Simulation summary

Calculations on the (21-30) InPt2As surface [P-6m2, hexagonal] with r2SCAN+rVV10 yield a surface energy of 1.28 J/m².
With DFT (r2SCAN), we obtain for the (132) SnCd5Li6Sb4 surface [I-4, tetragonal] a surface energy of 0.47 J/m².
Calculations on the (001) surface of TaNbAs2 [Imm2] with r2SCAN+rVV10 yield a surface energy of 2.40 J/m².
Calculations on the (111) IrNb6Si surface [F4_132, cubic] with DFT (r2SCAN) yield a surface energy of 2.53 J/m².